Calculated properties

According to hybrid DFT (HSE06), PdBrCl (R-3) has a calculated band gap of 2.26 eV.
At the hybrid DFT (HSE06) level, Tl3SbSe4 (I-43m) shows a calculated band gap of 1.01 eV.
At the r2SCAN+U level, MnWO3F3 (P1) shows a calculated band gap of 1.20 eV.
According to r2SCAN+U, BaCrO4 (I4_1/a) (non-spin-polarized) has a calculated band gap of 2.94 eV. Experimentally, BaCrO4 (Pnma) has a band gap of 2.63 eV.
At the DFT (PBE) level, Rh2Pd2AuIn6 (P4/mmm) shows a calculated band gap of 0.00 eV.
According to hybrid DFT (HSE06), Cu2CdCl4 (I-4) has a calculated band gap of 2.48 eV.
According to DFT (r2SCAN), CaPtBe (P63/mmc) (no spin) has a calculated band gap of 0.00 eV.
According to GW (G₀W₀@r2SCAN), Lu2CdTe4 (Fd-3m) (start: r²SCAN) has a calculated band gap of 1.11 eV.
According to DFT (r2SCAN), K2PtSiS4 (I4/mcm) has a calculated band gap of 1.91 eV.
According to HSEsol, Ge2SeS3 (I-42d) has a calculated band gap of 3.62 eV.
At the hybrid DFT (HSE06) level, Ra4SrUO8 (P-1) shows a calculated band gap of 3.52 eV.
At the hybrid DFT (HSE06) level, lanarkite-type Pb2O(SeO4) shows a calculated band gap of 3.64 eV.
According to HSEsol, Zr2BrCl3 (R3m) has a calculated band gap of 1.33 eV.
According to r2SCAN+D4, SbSBr (Pnma) has a calculated band gap of 2.01 eV. Experimentally, it has a band gap of 2.2 eV (single crystal, photoconductivity spectrum).
At the r2SCAN+rVV10 level, ZnSn2Cl6 (R3) shows a calculated band gap of 3.94 eV.
According to HSEsol, NaLiBa2P2 (Ibam) has a calculated band gap of 0.84 eV.
At the hybrid DFT (HSE06) level, NaMgP (P4/nmm) shows a calculated band gap of 2.43 eV.
At the hybrid DFT (HSE06) level, Rb2ThF6 (P-62m) shows a calculated band gap of 8.72 eV.
According to hybrid DFT (HSE06), Cu3PdTe2I3 (P3m1) has a calculated band gap of 0.41 eV.
At the an optimally tuned hybrid with PBEsol's permittivity level, PmLuO3 (Cm) (permittivity: PBEsol) (remark: 4f levels left out) shows a calculated band gap of 5.81 eV.
According to hybrid DFT (HSE06), Rb2PdSb2 (Cmcm) has a calculated band gap of 1.27 eV.
According to DFT (PBE), K4PdSn4 (C2/c) has a calculated band gap of 0.56 eV.
At the r2SCAN+rVV10 level, Co3O5 (P-1) shows a calculated band gap of 0.52 eV.
According to DFT (r2SCAN), Ta4Re3Si (I4/mcm) has a calculated band gap of 0.00 eV.